Rb3LaEr2Te6 (C2/m) by r2SCAN+rVV10 => mean Bader charge (Rb) 0.78 e, mean Bader charge (La) 1.76 e, mean Bader charge (Er) 1.82 e, mean Bader charge (Te) -1.29 e